{"compound": "Th5C4F", "space_group": "I4/m", "system": "no spin", "method": "r2SCAN", "theoretical band gap [eV]": 0.0}